According to r2SCAN+rVV10, Rb4Cd2WO2F10 in Pm has a crystallographic density Dx of 4.87 g/cm3, an energy relative to the most stable decomposition products of 80 meV per atom and an atomization energy per atom of 4.27 eV per atom.
At the r²SCAN level, Sr2PtO4 in I41/acd shows a crystallographic density Dx of 7.34 g/cm3, an energy relative to the most stable decomposition products of 12 meV per atom and an atomization energy per atom of 5.06 eV per atom.
At the r²SCAN level, monoclinic AlCe2N3 in C2/c, monoclinic shows a crystallographic density Dx of 6.60 g/cm3, an energy relative to the most stable decomposition products of 95 meV per atom and an atomization energy per atom of 5.90 eV per atom.
According to r²SCAN, W7Mn2Pt3 in P4/mmm has a crystallographic density Dx of 17.67 g/cm3, an energy relative to the most stable decomposition products of 153 meV per atom, an atomization energy per atom of 6.75 eV per atom and a DOS at the Fermi level of 0.52 per eV per atom.
According to r²SCAN, tetragonal NaBS2 (sodium metathioborate) in I-42d, tetragonal has a crystallographic density Dx of 2.46 g/cm3 and an atomization energy per atom of 4.13 eV per atom.
At the r²SCAN level, VO(PO4) in P4/n shows a crystallographic density Dx of 3.37 g/cm3, an energy relative to the most stable decomposition products of -73 meV per atom and an atomization energy per atom of 5.61 eV per atom.
At the r2SCAN+rVV10 level, WTe3O12 in P21 (no spin) shows a crystallographic density Dx of 6.39 g/cm3 and an atomization energy per atom of 4.41 eV per atom.
At the r²SCAN level, trigonal Al3Cu2Ni in P-3m1, trigonal shows a crystallographic density Dx of 5.93 g/cm3, an energy relative to the most stable decomposition products of 34 meV per atom, an atomization energy per atom of 4.25 eV per atom and a DOS at the Fermi level of 0.18 per eV per atom.
According to r²SCAN, trigonal CdSb2O6 in P312, trigonal has a crystallographic density Dx of 6.64 g/cm3, an energy relative to the most stable decomposition products of 10 meV per atom and an atomization energy per atom of 4.11 eV per atom.
At the r2SCAN+rVV10 level, orthorhombic AlIn2Sb3 in Cmc21, orthorhombic shows a crystallographic density Dx of 5.27 g/cm3, an energy relative to the most stable decomposition products of 7 meV per atom and an atomization energy per atom of 3.11 eV per atom.
At the r²SCAN level, hexagonal CrNb14B30 in P6/mmm, hexagonal (NSP calculation) shows a crystallographic density Dx of 6.78 g/cm3, an atomization energy per atom of 6.92 eV per atom and a DOS at the Fermi level of 0.376 per eV per atom.
At the r²SCAN level, tetragonal Zr2O3 (dizirconium trioxide) in P42/nmc, tetragonal shows a crystallographic density Dx of 6.79 g/cm3, an atomization energy per atom of 7.36 eV per atom and a DOS at the Fermi level of 0.162 per eV per atom.
According to r2SCAN+U, cubic Sn2NiF6 in Pa-3, cubic has a crystallographic density Dx of 4.39 g/cm3 and an energy relative to the most stable decomposition products of 28 meV per atom.
At the r²SCAN level, orthorhombic AlRh2Ba2 in Immm, orthorhombic shows a crystallographic density Dx of 6.57 g/cm3, an energy relative to the most stable decomposition products of 159 meV per atom, an atomization energy per atom of 4.15 eV per atom and a DOS at the Fermi level of 0.48 per eV per atom.
At the r2SCAN+rVV10 level, tetragonal Al3Li2NaSb2Te2Br2 in P-4m2, tetragonal shows a crystallographic density Dx of 3.67 g/cm3, an energy relative to the most stable decomposition products of 39 meV per atom and an atomization energy per atom of 3.34 eV per atom.
At the PBEsol level, orthorhombic ZnMn6B6 in Cmmm, orthorhombic shows a crystallographic density Dx of 7.01 g/cm3, an energy relative to the most stable decomposition products of 37 meV per atom and a DOS at the Fermi level of 0.55 per eV per atom.
According to r2SCAN+rVV10, trigonal Ni33Cs2Ge15 in P-3m1, trigonal has a crystallographic density Dx of 7.45 g/cm3, an energy relative to the most stable decomposition products of 37 meV per atom, an atomization energy per atom of 4.73 eV per atom and a DOS at the Fermi level of 0.55 per eV per atom.
According to r²SCAN, HfBe2C2 in P-3m1 has a crystallographic density Dx of 7.96 g/cm3, an energy relative to the most stable decomposition products of 50 meV per atom, an atomization energy per atom of 6.40 eV per atom and a DOS at the Fermi level of 0.05 per eV per atom.
At the PBEsol level, hexagonal V3Se4 in P63/m, hexagonal shows a crystallographic density Dx of 6.12 g/cm3, an energy relative to the most stable decomposition products of -32 meV per atom and a DOS at the Fermi level of 0.68 per eV per atom.
According to r²SCAN, orthorhombic RhPtNaO4 in Pnma, orthorhombic has a crystallographic density Dx of 8.50 g/cm3 and an atomization energy per atom of 4.43 eV per atom.
According to r²SCAN, hexagonal MoB2 (molybdenum diboride) in P63/mmc, hexagonal has a crystallographic density Dx of 6.83 g/cm3, an energy relative to the most stable decomposition products of 104 meV per atom, an atomization energy per atom of 6.33 eV per atom and a DOS at the Fermi level of 0.17 per eV per atom. As measured, MoB2 (AlB2 type, P6/mmm) has a density of 7780 kg/m³. As measured, MoB2 (phase not stated) has a cohesive energy of 446.1 kcal/mol, or 6.448 eV per atom (derived from formation enthalpy at 298 K).
At the r2SCAN+U level, monoclinic MoCoSr2O6 in C2/m, monoclinic shows a crystallographic density Dx of 5.71 g/cm3 and an energy relative to the most stable decomposition products of -26 meV per atom.
According to r²SCAN, monoclinic Ir2Mn in Cm, monoclinic has a crystallographic density Dx of 17.36 g/cm3, an energy relative to the most stable decomposition products of 46 meV per atom, an atomization energy per atom of 6.10 eV per atom and a DOS at the Fermi level of 0.64 per eV per atom.
At the r²SCAN level, tetragonal Zr6GeSb in P-4, tetragonal shows a crystallographic density Dx of 6.94 g/cm3, an energy relative to the most stable decomposition products of 23 meV per atom, an atomization energy per atom of 5.65 eV per atom and a DOS at the Fermi level of 0.83 per eV per atom.
At the r²SCAN level, orthorhombic Ti3N2 in Fddd, orthorhombic shows a crystallographic density Dx of 5.06 g/cm3, an energy relative to the most stable decomposition products of 3 meV per atom, an atomization energy per atom of 6.40 eV per atom and a DOS at the Fermi level of 0.49 per eV per atom.
At the HSEsol level, monoclinic InZn15Cd16PTe31 in Cm, monoclinic shows a crystallographic density Dx of 5.80 g/cm3 and an energy relative to the most stable decomposition products of 20 meV per atom.
According to r²SCAN, Tl7Sc9O24 in P-1 has a crystallographic density Dx of 6.98 g/cm3, an energy relative to the most stable decomposition products of 48 meV per atom and an atomization energy per atom of 5.42 eV per atom.
According to r²SCAN, monoclinic CsC9 in C2/m, monoclinic has a crystallographic density Dx of 2.79 g/cm3, an energy relative to the most stable decomposition products of -1 meV per atom, an atomization energy per atom of 6.99 eV per atom and a DOS at the Fermi level of 0.19 per eV per atom.
According to r²SCAN, hexagonal HfC (hafnium(IV) carbide) in P63/mmc, hexagonal has a crystallographic density Dx of 12.66 g/cm3, an atomization energy per atom of 7.99 eV per atom and a DOS at the Fermi level of 0.136 per eV per atom. Experimentally, HfC (B1, Fm-3m) has a cohesive energy of 1510 kJ/mol. Experimentally, HfC (fcc, Fm-3m) has a density of 12.67 g/cm³.
According to r²SCAN, Nb4GaC3 in P63/mmc has a crystallographic density Dx of 7.69 g/cm3, an energy relative to the most stable decomposition products of -12 meV per atom, an atomization energy per atom of 7.09 eV per atom and a DOS at the Fermi level of 0.28 per eV per atom.
According to r²SCAN, orthorhombic Nb6Ca5RbO19 in Pmc21, orthorhombic has a crystallographic density Dx of 4.63 g/cm3, an energy relative to the most stable decomposition products of 20 meV per atom, an atomization energy per atom of 6.42 eV per atom and a DOS at the Fermi level of 0.15 per eV per atom.
According to HSE06, monoclinic V7HfGd7SiO32 in Cm, monoclinic has a crystallographic density Dx of 5.65 g/cm3 and an energy relative to the most stable decomposition products of 27 meV per atom.